Calculated properties

Pd2SnSi (space group P21/m, #11) by r²SCAN -> plasma frequency 5.43 eV, rms Fermi velocity 8.25 ×10⁵ m/s, resistivity times mean free path 14.3 ×10⁻¹⁶ Ω m², lowest plasma frequency 5.01 eV, highest plasma frequency 5.97 eV, resistivity times mean free path along best axis 12.1 ×10⁻¹⁶ Ω m²
tetragonal TiH2 by r²SCAN -> plasma frequency 3.31 eV, rms Fermi velocity 3.32 ×10⁵ m/s, resistivity times mean free path 15.5 ×10⁻¹⁶ Ω m², lowest plasma frequency 3.24 eV, highest plasma frequency 3.42 eV, resistivity times mean free path along best axis 14.4 ×10⁻¹⁶ Ω m²
SrZnAl3 (space group I4mm, #107) by r²SCAN -> plasma frequency 4.66 eV, rms Fermi velocity 8.38 ×10⁵ m/s, resistivity times mean free path 21.3 ×10⁻¹⁶ Ω m², lowest plasma frequency 2.48 eV, highest plasma frequency 5.44 eV, resistivity times mean free path along best axis 16.2 ×10⁻¹⁶ Ω m²
Sc6In3Ga (space group P21/m, #11) by r²SCAN -> plasma frequency 1.65 eV, rms Fermi velocity 1.86 ×10⁵ m/s, resistivity times mean free path 36.9 ×10⁻¹⁶ Ω m², lowest plasma frequency 1.50 eV, highest plasma frequency 1.84 eV, resistivity times mean free path along best axis 30.1 ×10⁻¹⁶ Ω m²